Simulation summary

DFT (LDA) gives the (100) surface of GeSiO4 (P-421m) (8.6 Å film) a theoretical band gap of 2.9 eV.

vdW-DF-cx gives a (010)-oriented monoclinic AgGaSeTe surface (Cc) (8.6 Å slab) a theoretical band gap of 1.4 eV.